Simulation summary

HSE06 predicts that orthorhombic Sr4SeTeS2 (Cmmm) has an atomic volume of 30.9 Å³/atom. PBEsol predicts that rhombohedral CoPtSi4 (R-3m) has a bulk modulus of 178 GPa. HSE06 predicts that orthorhombic CaYZn4 (Immm) has a calculated bandgap of 0.00 eV. HSE06 predicts that rhombohedral Mo2CrMn3 (R-3m) (+1% (0001) biaxial strain) has a density of states within about 0.2 eV of the Fermi energy of 0.789 states/eV per atom, an energy difference ΔE with respect to the unstrained lattice of -4.276 meV/atom and a mean biaxial stress (tension positive) of -0.027 GPa.